Formula	Space group	Case	Theory	Mean atomic volume [Å³/atom]
PbSiCSn	R3m, #160	pressure: 4.5 GPa	rev-vdW-DF2	20
B4NPAs2	R3m, #160	-	PET-MAD-S 1.6 (machine-learned potential)	11
MoV2NbC4	Pmm2	at 5 GPa	DFT-r2SCAN	10
SrAl2HfO6	R32	at 3 GPa	DFT-PBEsol	10